Calculated properties

P4mm PbTiO3(001) slab between two SrO-terminated SrRuO3(001) electrodes held at the same potential, 17 cation planes thick, ending in TiO2, cubic perovskite SrRuO3 strained to fit the film, abrupt single-domain model, with Sn in place of all the outermost cations at its top interface, polarized toward the top interface, planes counted from the interface that the polarization points away from by r2SCAN+rVV10 (remark: not checked against measurements) => electronic density of states D(E_F) in cation layer 1 0.010 per eV per cation, electronic density of states D(E_F) in cation layer 2 0.0017 per eV per cation, electronic density of states D(E_F) in cation layer 3 0.00017 per eV per cation, electronic density of states D(E_F) in cation layer 4 4.8e-05 per eV per cation, electronic density of states D(E_F) in cation layer 5 1.2e-05 per eV per cation, electronic density of states D(E_F) in cation layer 6 1.2e-06 per eV per cation
orthorhombic (Pca2_1) Hf0.5Zr0.5O2(111) ferroelectric capacitor with Ru(0001) electrodes at zero bias, 6 cation planes thick, ordered alloy, hcp Ru strained to fit the film, abrupt single-domain model, polarization counted from cubic fluorite, polarized from bottom to top, with one added H atom just under cation plane 3 from the bottom (by its place in the cubic fluorite), one per 45 Å², neutral cell, planes counted from the interface that the polarization points away from by r2SCAN+rVV10 (remark: not checked against measurements) => electronic density of states D(E_F) in cation layer 1 0.093 per eV per cation, electronic density of states D(E_F) in cation layer 2 0.0064 per eV per cation, electronic density of states D(E_F) in cation layer 3 0.00030 per eV per cation, electronic density of states D(E_F) in cation layer 4 0.00041 per eV per cation, electronic density of states D(E_F) in cation layer 5 0.0072 per eV per cation, electronic density of states D(E_F) in cation layer 6 0.14 per eV per cation